Calculated properties

1. Mn<sub>21</sub>Ga<sub>2</sub>C<sub>6</sub> (No. 5): r2SCAN meta-GGA 2p orbital population per C atom (occupied states) 3.6, centre of gravity of the occupied C 2p states with respect to the Fermi energy -4.92 eV
2. NbWSi4 (C2/m): r2SCAN meta-GGA 4d orbital population per Nb atom (occupied states) 4.7, centre of gravity of the occupied Nb 4d states with respect to the Fermi energy -2.65 eV, 5d orbital population per W atom (occupied states) 5.4, centre of gravity of the occupied W 5d states with respect to the Fermi energy -2.92 eV, 3p orbital population per Si atom (occupied states) 2.7, centre of gravity of the occupied Si 3p states with respect to the Fermi energy -4.23 eV